Simulation summary

At the DFT-r2SCAN level, rutile GeO2 (P42/mnm) with Ce on 2.08% of the Ge sites (7.5×10²⁰ cm⁻³) (periodic array of neutral dopants, at the undoped r2SCAN lattice, a competing form, site symmetry mm2) (remark: not checked against measurements) shows an energy relative to the preferred form with site symmetry mmm of 0.000 eV, an average Ce nearest-neighbor distance of 2.145 Å, a minimum nearest-neighbour distance of Ce of 2.116 Å, a longest first-neighbour distance around the cerium atom of 2.190 Å and a displacement of the Ce atom from its ideal lattice site of 0.17 Å.